r2SCAN run on orthorhombic Fe4Co3PtB4 [#38] finished: formation energy = -0.19 eV per atom
EAM (force field) run on PdNiAu6 [I4/mmm] finished: volume = 16.0 Å³ per atom
GFN1-xTB (tight binding) run on monoclinic Mo3S4Se2 [#8], +1.5% (001) biaxial strain (remark: doubtful: it relaxed to a cell whose proportions differ from the given one's by over 8%) finished: hole mass (harmonic mean over directions) = 1.148 m_e, energy relative to the unstrained cell = 2.009 meV/atom, mean in-plane stress, positive in tension = 1.113 GPa
PBEsol run on Mn4FeIr3 [I4/mmm] (remark: doubtful) finished: magnetocrystalline anisotropy (positive for an easy axis) = 0.189 meV/atom, magnetocrystalline anisotropy per volume (positive for an easy axis) = 2.364 MJ/m³